DFT results

OH-terminated amorphous Al2O3 (7.2 OH nm⁻²), reaction O-H* + MoCl5 → O-MoCl4* + HCl at a full inhibitor layer of (dimethylamino)dimethyl(octyl)silane (bound by SiMe2(nOct)(NMe2) + H* → SiC10H23* + C2H7N; 2.7 per nm²), less one molecule per cell,, in-plane cell area 1.11 nm², pressure of the gas 10 Pa by transition-state theory on optB88-vdW//r2SCAN+rVV10 (remark: not checked against measurements; energies may be too low, as the slab itself rearranged; one patch of a glass that a learned potential made; the slab has a lower form; with estimated vibrations) => Arrhenius activation energy of the reaction from the adsorbed state (400 °C) 0.74 eV, log10 of the rate constant of the reaction from the adsorbed state in s⁻¹ (400 °C) 5.4, log10 of the reverse rate constant in s⁻¹ (400 °C) 9.3, log10 of the reaction probability per collision (400 °C) -4.8
H-terminated Si(100)-(2×1), one H per surface dimer atom, reaction Ge2H6 → GeH2(GeH3)* + H* (opening one of the surface's Si-Si bonds), in-plane cell area 1.18 nm², pressure of the gas 10 Pa by transition-state theory on HSE06-D3(BJ)//r2SCAN+rVV10 (remark: r2SCAN+rVV10 missed its lab check on sticking probabilities) => Arrhenius activation energy of the reaction from the adsorbed state (250 °C) 2.18 eV, log10 of the rate constant of the reaction from the adsorbed state in s⁻¹ (250 °C) -8.2, log10 of the reverse rate constant in s⁻¹ (250 °C) -9.4, log10 of the reaction probability per collision (250 °C) -19.9
OH-terminated amorphous SiO2 (4.1 OH nm⁻²), reaction O-H* + Ru(EtCp)(dmpd) → O-Ru(EtCp)* + Hdmpd (Ru(EtCp)(dmpd) = (2,4-dimethylpentadienyl)(ethylcyclopentadienyl)ruthenium) at a full inhibitor layer of bis(dimethylamino)dimethylsilane (bound by SiMe2(NMe2)2 + H* → SiC4H12N* + C2H7N; 2.1 per nm²), less one molecule per cell,, in-plane cell area 1.45 nm², pressure of the gas 10 Pa by transition-state theory on optB88-vdW//r2SCAN+rVV10 (remark: not checked against measurements; from a constrained structure, not a true saddle; one patch of a glass that a learned potential made; the reference layer relaxed to a lower form; the slab has a lower form; with estimated vibrations) => Arrhenius activation energy of the reaction from the adsorbed state (250 °C) 1.05 eV, log10 of the rate constant of the reaction from the adsorbed state in s⁻¹ (250 °C) 3.2, log10 of the reverse rate constant in s⁻¹ (250 °C) 10.6, log10 of the reaction probability per collision (250 °C) -7.1
bare W(110), reaction Hf(NMe2)4 → C8H23HfN4* + H* (by C-H scission; Hf(NMe2)4 = tetrakis(dimethylamido)hafnium) at a full inhibitor layer of HCOOH (bound by HCOOH → CHO2* + ½ H2; 7.4 per nm²), 1.48 nm² cell, gas at 10 Pa by transition-state theory on rev-vdW-DF2//r2SCAN+rVV10 (remark: not checked against measurements; the inhibitors move aside, over an unknown barrier; with estimated vibrations) => Arrhenius activation energy of the reaction from the adsorbed state (250 °C) 1.27 eV, log10 of the rate constant of the reaction from the adsorbed state in s⁻¹ (250 °C) 0.8, log10 of the reverse rate constant in s⁻¹ (250 °C) 3.2, log10 of the reaction probability per collision (250 °C) -12.6
pristine Ru(0001), reaction Hf(OtBu)4 → C16H35HfO4* + H* (by C-H scission; Hf(OtBu)4 = tetrakis(tert-butoxo)hafnium) at a full inhibitor layer of (dimethylamino)trimethylsilane (bound by SiMe3(NMe2) → SiC5H14N* + ½ H2; 1.9 per nm²), less one molecule per cell,, in-plane cell area 1.57 nm², pressure of the gas 10 Pa by transition-state theory on optB88-vdW//r2SCAN+rVV10 (remark: not checked against measurements; an unconfirmed saddle; the inhibitors move aside, over an unknown barrier; with estimated vibrations) => Arrhenius activation energy of the reaction from the adsorbed state (250 °C) 0.48 eV, log10 of the rate constant of the reaction from the adsorbed state in s⁻¹ (250 °C) 6.7, log10 of the reverse rate constant in s⁻¹ (250 °C) 7.9, log10 of the reaction probability per collision (250 °C) -0.8
pristine Cu(111), reaction Et2S → C4H9S* + H* (by C-H scission; Et2S = diethyl sulfide), in-plane cell area 0.88 nm², pressure of the gas 10 Pa by transition-state theory on r2SCAN+rVV10 (remark: this method missed its lab check on sticking probabilities) => Arrhenius activation energy of the reaction from the adsorbed state (250 °C) 1.21 eV, log10 of the prefactor of the reaction from the adsorbed state in s⁻¹ (250 °C) 12.8, log10 of the rate constant of the reaction from the adsorbed state in s⁻¹ (250 °C) 1.2, log10 of the reverse rate constant in s⁻¹ (250 °C) 5.7, log10 of the reaction probability per collision (250 °C) -4.1
amorphous Si3N4 surface with 4.3 NH2 nm⁻² and 4.3 NH nm⁻², reaction N-H* + MoO2Cl2 → N-MoO2Cl* + HCl at a full inhibitor layer of phenol (bound by phenol → C6H5O* + H*; 1.7 per nm²), in-plane cell area 1.16 nm², pressure of the gas 10 Pa by transition-state theory on HSE06-D3(BJ)//r2SCAN+rVV10 (remark: not checked against measurements; its edge-sharing tetrahedra may be unusually reactive; one patch of a glass that a learned potential made; the slab has a lower form; with estimated vibrations) => Arrhenius activation energy of the reaction from the adsorbed state (400 °C) 1.25 eV, log10 of the rate constant of the reaction from the adsorbed state in s⁻¹ (400 °C) 3.9, log10 of the reverse rate constant in s⁻¹ (400 °C) 10.3, Arrhenius activation energy of desorption of the gaseous product (400 °C) 0.46 eV, log10 of the rate constant of desorption of the gaseous product in s⁻¹ (400 °C) 11.8, log10 of the reaction probability per collision (400 °C) -2.0
pristine Co(0001), reaction MoO2Br2 → MoO2Br* + Br*, in-plane cell area 0.84 nm², pressure of the gas 10 Pa by transition-state theory on r2SCAN+rVV10 (remark: this method missed its lab check on sticking probabilities; the adsorbed molecule has a nearly broken bond) => Arrhenius activation energy of the reaction from the adsorbed state (250 °C) 0.07 eV, log10 of the prefactor of the reaction from the adsorbed state in s⁻¹ (250 °C) 11.9, log10 of the rate constant of the reaction from the adsorbed state in s⁻¹ (250 °C) 11.2, log10 of the forward rate per site in s⁻¹, ignoring the reverse reaction (250 °C) 4.1
clean TiN (100) facet, reaction MoCl5 → MoCl4* + Cl* at a full inhibitor layer of acetylacetone (enol) (bound by Hacac → C5H7O2* + ½ H2; 3.4 per nm²), in-plane cell area 1.78 nm², pressure of the gas 10 Pa by transition-state theory on rev-vdW-DF2//r2SCAN+rVV10 (remark: not checked against measurements; each molecule is taken to wait as the bound ion; the adsorbed precursor is ionized, so this holds only at about one per cell; with estimated vibrations) => Arrhenius activation energy of the reaction from the adsorbed state (400 °C) 1.47 eV, log10 of the rate constant of the reaction from the adsorbed state in s⁻¹ (400 °C) -0.2, log10 of the forward rate per site in s⁻¹, ignoring the reverse reaction (400 °C) -0.4
hydroxylated m-ZrO2(-111) surface (4.5 bridging OH/nm²), reaction O-H* + Hf(NMe2)4 → O-Hf(NMe2)3* + HNMe2 (Hf(NMe2)4 = tetrakis(dimethylamido)hafnium), in-plane cell area 1.33 nm², pressure of the gas 10 Pa by transition-state theory on HSE06-D3(BJ)//r2SCAN+rVV10 (remark: r2SCAN+rVV10 missed its lab check on sticking probabilities; includes a rearrangement of the surface) => Arrhenius activation energy of the reaction from the adsorbed state (250 °C) 0.41 eV, log10 of the rate constant of the reaction from the adsorbed state in s⁻¹ (250 °C) 9.3
OH-terminated amorphous HfO2 (6.7 OH nm⁻²), reaction O-H* + HfI4 → O-HfI3* + HI at a full inhibitor layer of butanethiol (bound by BuSH + OH* → C4H9S* + H2O; 3.3 per nm²), less one molecule per cell,, in-plane cell area 1.19 nm², pressure of the gas 10 Pa by transition-state theory on rev-vdW-DF2//r2SCAN+rVV10 (remark: not checked against measurements; an unconfirmed saddle; one patch of a glass that a learned potential made; with estimated vibrations) => Arrhenius activation energy of the reaction from the adsorbed state (250 °C) 0.67 eV, log10 of the rate constant of the reaction from the adsorbed state in s⁻¹ (250 °C) 6.6, log10 of the reverse rate constant in s⁻¹ (250 °C) 11.1, log10 of the reaction probability per collision (250 °C) -0.1
OH-terminated amorphous TiO2 (4.1 OH nm⁻²), reaction O-H* + MoO2Cl2 → O-MoO2Cl* + HCl at a full inhibitor layer of 3-hexyne (bound by hexyne + H* → C6H11*; 2.7 per nm²), in-plane cell area 1.46 nm², pressure of the gas 10 Pa by transition-state theory on optB88-vdW//r2SCAN+rVV10 (remark: not checked against measurements; an unconfirmed saddle; one patch of a glass that a learned potential made; with estimated vibrations) => Arrhenius activation energy of the reaction from the adsorbed state (400 °C) 0.13 eV, log10 of the rate constant of the reaction from the adsorbed state in s⁻¹ (400 °C) 12.2, log10 of the reverse rate constant in s⁻¹ (400 °C) 13.0, log10 of the reaction probability per collision (400 °C) -1.3
pristine Mo(110), reaction Mo(NMe2)4 → Mo(NMe2)3* + NMe2* (Mo(NMe2)4 = tetrakis(dimethylamido)molybdenum) at a full inhibitor layer of bis(dimethylamino)dimethylsilane (bound by SiMe2(NMe2)2 → SiC6H17N2* + ½ H2; 2.0 per nm²), less one molecule per cell,, in-plane cell area 1.54 nm², pressure of the gas 10 Pa by transition-state theory on rev-vdW-DF2//r2SCAN+rVV10 (remark: not checked against measurements; from a constrained structure, not a true saddle; the inhibitors move aside, over an unknown barrier; with estimated vibrations) => Arrhenius activation energy of the reaction from the adsorbed state (250 °C) 0.34 eV, log10 of the rate constant of the reaction from the adsorbed state in s⁻¹ (250 °C) 9.8, log10 of the reverse rate constant in s⁻¹ (250 °C) 6.8, log10 of the forward rate per site in s⁻¹, ignoring the reverse reaction (250 °C) 4.1